crystal, system, functional, average length of the Ti–Br bonds [Å], average length of the Ti–C bonds [Å], shortest intermolecular d(C···C) [Å], min. intermol. Br-C dist. [Å], shortest intermolecular d(H···H) [Å]
solid Ti(C8H11)Br3 (C8H11 has SMILES Cc1cc[c-](C)c1C), "molecular crystal, space group P-1, Z = 2 in the primitive cell", rev-vdW-DF2, 2.402, 2.359, 3.43, 3.55, 2.32